compound  space group  method  remark  net magnetization [Bohr magnetons per atom]
Ni₄OsPt₁₀Zn  P4/mmm, No. 123  DFT (r2SCAN)  -  0.32
LiZr₃Pd₂N  Fd3̄m, No. 227  DFT (r2SCAN)  -  0.00
ScB₂C  Pbam, No. 55  DFT (r2SCAN)  -  0.00
Sc4In2N3  P-3m1  DFT (r2SCAN)  -  0.00
CaB₃N  P4/mbm, No. 127  DFT (r2SCAN)  -  0.00
CsSc₃Ir₁₁Sb₂  P4/mmm, No. 123  DFT (r2SCAN)  -  0.00
La₂W₂O₉  Pbcn, No. 60  DFT (r2SCAN)  -  0.00
Ca₃In₂P₄  C2/c, No. 15  DFT (r2SCAN)  -  0.00
MgPt₂Al  I4/mmm, No. 139  r2SCAN+rVV10  -  0.00
La₂Os₃B₅  C2, No. 5  r2SCAN+rVV10  -  0.00
Au  P3̄, No. 147  r2SCAN+rVV10  -  0.00
BaRu2B2  I4/mmm  DFT (r2SCAN)  -  0.00
Zr₃SiB₄  P6̄m2, No. 187  DFT (r2SCAN)  -  0.00
Y₆In₃O₂  I4/mmm, No. 139  r2SCAN+rVV10  -  0.00
SiTeSe  P2₁/c, No. 14  r2SCAN+D4  -  0.00
YPd2Sb  Fm-3m  DFT (r2SCAN)  -  0.00
Mo₁₉N₂₇  P31m, No. 157  DFT (r2SCAN)  -  0.00
Cu₄Mg₄NiO₉  C2/m, No. 12  hybrid DFT (HSE06)  -  0.00
Ni₁₁Ru₁₁Al₂₀Te₂  P4̄m2, No. 115  DFT (r2SCAN)  the magnetic order is undecided  0.00
Ge₄TeSe₃  R3m, No. 160  r2SCAN+rVV10  -  0.00
SrAlSi  P6̄m2, No. 187  DFT (r2SCAN)  -  0.00
Li₈Ti₁₆B₄₀H₂Cl  R3̄m, No. 166  DFT (r2SCAN)  -  0.00
LiZn₅Ta₅O₁₇(SO₄)  Cc, No. 9  r2SCANh  -  0.00
BaMoS₄  I4₁/a, No. 88  vdW-DF3-opt2  -  0.00
Ca₃VO₄  Pm3̄m, No. 221  r2SCAN+U  -  0.00
GaSi₃Sb  Cc, No. 9  r2SCAN+rVV10  -  0.00
MgNi₈Zn₁₁Ge₄  P1, No. 1  r2SCAN+rVV10  -  0.00
Ni₂₇Bi₁₅S₁₆  P1, No. 1  DFT (r2SCAN)  -  0.00
As₄Se₃  Pnma, No. 62  r2SCAN+rVV10  -  0.00
Be₁₂GeSi₈B₃C₉N₃  P6₃cm, No. 185  DFT (r2SCAN)  -  0.00
Y₇Mg₂₂  R3m, No. 160  DFT (r2SCAN)  -  0.00
Ba₄Mn₃Cr(SO₄)₈  C2, No. 5  r2SCAN+U  the magnetic order is undecided  0.02